First-principles data

rhombohedral Sr2La2ZnW2O12 (space group R-3) | HSE03 | calculated minimum direct band gap 4.501 eV
rhombohedral CaZnAsH (space group R-3m) | MACE-MPA-0 (machine-learned potential) | elastic constant C44 40.59 GPa | isotropic Poisson ratio (VRH) 0.199 | aggregate compressional wave velocity VP 5.036 km/s | S-wave velocity of the polycrystalline material 3.086 km/s | θD^el 385.8 K
rhombohedral CrAs2Se6 (space group R3) | rev-vdW-DF2 (remark: doubtful: the average over energy may be far from the value at the Fermi level itself, and can even change the other way) | DOS spin polarization near EF 70.91 %
monoclinic Au4CoSn2S7 (space group C2) | optB86b-vdW (remark: not the ground state; doubtful: it includes the strain energy of another functional's geometry) | E_f -0.18 eV atom⁻¹
trigonal Ti5Cu3Ga2 (space group P3m1) | r2SCAN meta-GGA | ρ 6.197 g/cm3 | average distance from each atom to its closest neighbor 2.672 angstrom | lattice constant a 2.854 angstrom | unit-cell parameter c 21.63 angstrom | average nearest-neighbor distance at the 12-coordinate Ga site 2.772 angstrom
rhombohedral CaAu4Bi2 (space group R-3m) | r2SCAN meta-GGA | ρ 12.07 g/cm3 | average distance from each atom to its closest neighbor 2.916 angstrom | lattice constant a 4.872 angstrom | unit-cell parameter c 25.01 angstrom | average nearest-neighbor distance at the 4-coordinate Bi site 2.904 angstrom
Ga3AlN2As2 (space group Pm), +1% biaxial strain in the (001) plane | MS0 | density of electronic states g(E) within roughly 0.2 eV on either side of the Fermi level 0.021 states/eV per atom
orthorhombic HMnOI (space group Pmc21), -3% biaxial strain in the (010) plane, other dimensions held | HSE06 hybrid DFT | magnetization M 0.00 μB/atom